DFT results

Compound  System  Functional  Remark  Result
MoS₂ (5 ML, AbA BcB AbA CaC AcA stacking)  sites labeled bottom to top, uppercase for anions and lowercase for cations  optB86b-vdW  not checked against measurements  change in average atomic-site electrostatic potential from layer 1 to layer 2 (numbered from the bottom up) -48.6 mV; change in average atomic-site electrostatic potential from layer 2 to layer 3 (numbered from the bottom up) 57.8 mV; change in average atomic-site electrostatic potential from layer 3 to layer 4 (numbered from the bottom up) 57.9 mV; change in average atomic-site electrostatic potential from layer 4 to layer 5 (numbered from the bottom up) -7.9 mV
a 3-layer stack of BN in Ab Ca Ac stacking  sites lettered from the bottom, anions in capitals  optB86b-vdW  not checked against measurements  change in average atomic-site electrostatic potential from layer 1 to layer 2 (numbered from the bottom up) -115.7 mV; change in average atomic-site electrostatic potential from layer 2 to layer 3 (numbered from the bottom up) -25.0 mV
AbA-BcB-CbC-AcA-stacked 4-layer WSe₂  sites labeled bottom to top, uppercase for anions and lowercase for cations  rev-vdW-DF2  not checked against measurements  change in average atomic-site electrostatic potential from layer 1 to layer 2 (numbered from the bottom up) -42.0 mV; change in average atomic-site electrostatic potential from layer 2 to layer 3 (numbered from the bottom up) 0.0 mV; change in average atomic-site electrostatic potential from layer 3 to layer 4 (numbered from the bottom up) 42.0 mV
5-layer stack of WS2 in AbA BcB AbA BcB CaC stacking  sites labeled bottom to top, uppercase for anions and lowercase for cations  optB86b-vdW  not checked against measurements  change in average atomic-site electrostatic potential from layer 1 to layer 2 (numbered from the bottom up) -48.8 mV; change in average atomic-site electrostatic potential from layer 2 to layer 3 (numbered from the bottom up) 56.4 mV; change in average atomic-site electrostatic potential from layer 3 to layer 4 (numbered from the bottom up) -57.3 mV; change in average atomic-site electrostatic potential from layer 4 to layer 5 (numbered from the bottom up) -64.3 mV
4-layer stack of H-MoTe2 in AbA BcB CbC BaB stacking  sites labeled bottom to top, uppercase for anions and lowercase for cations  optB86b-vdW  not checked against measurements  change in average atomic-site electrostatic potential from layer 1 to layer 2 (numbered from the bottom up) -44.2 mV; change in average atomic-site electrostatic potential from layer 2 to layer 3 (numbered from the bottom up) -3.6 mV; change in average atomic-site electrostatic potential from layer 3 to layer 4 (numbered from the bottom up) -61.9 mV